Computed values

Task: estimate the r2SCAN result for the Sn-doped (20-21)[1-210] symmetric tilt GB in hcp Ru (Γ = 1/0.72 atoms/nm²) (remark: this method missed its lab check).
Answer: segregation energy at the preferred site with respect to the substitutional position in bulk Ru (negative = exothermic) -1.01 eV